r2SCAN gives CoRuS4 (P21/c, #14) a shear modulus of 99 GPa and a Young's modulus of 241 GPa.

r2SCAN gives OsSbSe (P21/c) a shear modulus of 98 GPa and a Young's modulus of 241 GPa.

r2SCAN+rVV10 gives Sr3Ga3Al (C2/m) a shear modulus of 25 GPa and a Young's modulus of 61 GPa.

r2SCAN gives NaFe2Mo2O8(OH)·H2O (Cm) a shear modulus of 29 GPa and a Young's modulus of 73 GPa.